## WMoS$_4$ in P$\bar{3}$m1, #164, neutral molybdenum self-interstitial (Mo$_{\mathrm{i}}$), 48-atom cell, from the pure elements
SevenNet-l3i5 (machine-learned potential) results
remark: doubtful: it includes the strain energy of another functional's geometry
energy of formation: 1.44 eV

## MoSTe, neutral tellurium vacancy (V$_{\mathrm{Te}}$) in a sheet, 36-atom cell, from the pure elements
DFT (PBEsol) results
remark: doubtful: it includes the strain energy of another functional's geometry
energy of formation: 2.04 eV

## B2 TiZn in Pm$\bar{3}$m, #221, neutral zinc vacancy (V$_{\mathrm{Zn}}$), 32-atom cell, Zn-rich
revTPSS results
remark: doubtful: it includes the strain energy of another functional's geometry
energy of formation: 2.25 eV

## TiMoS3Se in P3m1, neutral S-on-Mo antisite, 24-atom cell, from the pure elements
PET-OMAD-S (machine-learned potential) results
remark: doubtful: it includes the strain energy of another functional's geometry
energy of formation: 5.25 eV

## SiO2 in P1, neutral O vacancy (site 4 of 8), 24-atom cell, O-rich
vdW-DF-C09 results
remark: doubtful: it includes the strain energy of another functional's geometry
energy of formation: 5.29 eV

## ZrAs2 in Pnma, neutral As vacancy (7-fold site), 24-atom cell, As-rich
PET-MAD-S 1.6 (machine-learned potential) results
energy of formation: 2.33 eV

## GeSb2Te4 in R3m, neutral Ge vacancy, 28-atom cell, from the pure elements
rev-vdW-DF2 results
energy of formation: 1.04 eV

## CuP$_2$ in P2$_1$/c, #14, neutral copper vacancy (V$_{\mathrm{Cu}}$), 24-atom cell, P-rich
DFT (PBE) results
energy of formation: 0.42 eV

## SiSn in Cm, #8, neutral tin vacancy (V$_{\mathrm{Sn}}$) (site 5 of 5), 30-atom cell, Sn-rich
DFT-LDA results
remark: doubtful: it includes the strain energy of another functional's geometry
energy of formation: 0.65 eV

## tetragonal HfO$_2$, neutral hafnium self-interstitial (Hf$_{\mathrm{i}}$), under +3% of biaxial strain in the (001) plane, 24-atom cell, O-rich
WC results
remark: doubtful: it includes the strain energy of another functional's geometry
energy of formation: 14.46 eV

## Ga$_4$NP$_3$ in P$\bar{4}$m2, #115, neutral phosphorus self-interstitial (P$_{\mathrm{i}}$), 32-atom cell, from the pure elements
r2SCAN meta-GGA results
energy of formation: 1.30 eV

## WMoSTe$_3$ in P3m1, #156, neutral tellurium vacancy (V$_{\mathrm{Te}}$) (site 3 of 3), 24-atom cell, from the pure elements
rev-vdW-DF2 results
energy of formation: 2.62 eV